Calculated properties

Q: What does PET-OMat-S (machine-learned potential) give for Pb2CdS2Se (space group P-3m1)?
A: The min. optical phonon freq. at Γ (imag. as negative) is 40.10 cm^-1.

Q: What does PBEsol give for W<sub>2</sub>Ba<sub>3</sub>N<sub>6</sub> (space group I4/mmm, #139)?
A: The min. optical phonon freq. at Γ (imag. as negative) is 49.70 cm^-1.

Q: What does PBEsol give for B2 MnNi (space group Pm-3m, #221) (-0.8% uniaxial strain along [110])?
A: The min. optical phonon freq. at Γ (imag. as negative) is 256.6 cm^-1.

Task: estimate the r2SCAN result for KCdAs (space group P4/nmm).
Answer: min. optical phonon freq. at Γ (imag. as negative) 68.54 cm^-1, average lattice thermal conductivity at 300 K 1.828 W m⁻¹ K⁻¹, in-plane (⊥ c) lattice thermal conductivity at 300 K 2.217 W m⁻¹ K⁻¹, lattice thermal conductivity κ<sub>L</sub> along c at 300 K 1.051 W m⁻¹ K⁻¹ and average lattice thermal conductivity of the isotopically pure crystal at 300 K 1.839 W m⁻¹ K⁻¹